Calculated properties

Within HSE06, orthorhombic Mo3B4 in Immm is found to have a density of states within about 0.2 eV of the Fermi level of 0.337 states/eV per atom.
Within SOGGA11, cubic In2MgBa in Fm-3m is found to have a lowest optical phonon at the zone centre (negative if imaginary) of 52.32 cm⁻¹.
Within vdW-DF3-opt1, rhombohedral ordered LiMg0.5Hg0.5F3 in R3 (+3% [0001] uniaxial strain, lateral dimensions fixed) is found to have a calculated band gap of 2.86 eV.
Within HSE06, monoclinic VHfSi2O7 in C2 (under 3 GPa) (remark: without LO-TO splitting) is found to have a highest zone-center phonon of 1208 cm-1.